First-principles data

crystal  case  method  remark  result
amorphous 2:3:1 indium-gallium-zinc oxide  O atom (bonded to 1 In and 2 Ga; 2.79 Å from the defect) at interstitial H (charge +1; as a hydroxyl; nearest metals Ga at 2.5 Å, In at 2.6 Å, In at 2.8 Å, In at 2.8 Å and In at 3.1 Å)  r²SCAN  not checked against measurements; a learned potential made the glass; without the cell's charged background, about 0.2 eV higher per unit of positive charge; with the core hole its sign may differ  initial-state O 1s binding-energy shift (relative to its element's mean in the defect-free film) -0.32 eV; initial-state O 1s binding-energy shift (relative to the same atom without the defect) -0.42 eV
Li+Al co-substituted ZnO in the zinc blende structure (cation site fractions: Li 16.7%, Al 16.7%)  fully relaxed Zn₃₂Li₈Al₈O₄₈ supercell, one special quasi-random structure  r²SCAN  not checked against measurements  lattice constant a 4.480 Å
aqueous conversion of [Fe(C9H6NO)(H2O)4]²⁺ (octahedral, sextet, ligand bound by 1 phenolic O and 1 ring N) to [Fe(C9H6NO)(H2O)3]²⁺ (trigonal bipyramidal, sextet, ligand bound by 1 phenolic O and 1 ring N)  balanced by liquid water; ligand, in any protonation state: 8-hydroxyquinolinate  LC-ωPBE-D3(BJ)/SMD//B3LYP-D4 with no outer waters  not checked against measurements; a ligand is largely a radical, so the oxidation state is only formal  standard Gibbs energy change at 25 °C 3.0 kJ/mol
amorphous-phase InGaZnO₄  O atom (bonded to 2 In and 1 Ga; 2.87 Å from the defect) at an O vacancy with one H 2.3 Å away (charge -1; as H on metal; the missing O was bonded to 1 In and 2 Ga; the metals nearest to the vacant site are Ga at 1.5 Å, Zn at 1.6 Å, Zn at 2.3 Å, Ga at 2.5 Å and Ga at 3.0 Å)  r²SCAN  not checked against measurements; a learned potential made the glass; metals trap two of the electrons, and in HSE06 such forms are almost never as stable as charge +1; without the cell's charged background, about 0.2 eV higher per unit of positive charge; with the core hole its sign may differ  initial-state O 1s binding-energy shift (relative to its element's mean in the defect-free film) -0.17 eV; initial-state O 1s binding-energy shift (relative to the same atom without the defect) -0.36 eV